We ran LAK on r2SCAN geometries on a Zn atom (bonded to 4 O; 2.63 Å from the defect) at interstitial H (charge -1; as H on metal; nearest metals Ga at 1.6 Å, In at 2.1 Å, Zn at 2.6 Å, Zn at 3.2 Å and Zn at 3.3 Å) in amorphous InGaZnO4 quenched at 3 K/ps (remark: such values missed their lab check; a learned potential made the glass; usually not the lowest form at this charge; includes a lasting rearrangement of the glass) and found that its quadrupole coupling C_Q of ⁶⁷Zn is -22.9 MHz.
When a Zn atom (bonded to 4 O; 3.96 Å from the defect) at interstitial H (charge -1; as H on metal; nearest metals Ga at 1.6 Å, Ga at 2.4 Å, Zn at 2.4 Å, Zn at 2.9 Å and In at 3.2 Å) in amorphous In-Ga-Zn oxide (In:Ga:Zn = 5:1:6) is calculated with HSE06 on r2SCAN geometries (remark: such values missed their lab check; a learned potential made the glass; usually not the lowest form at this charge), the quadrupole coupling C_Q of ⁶⁷Zn is 13.3 MHz.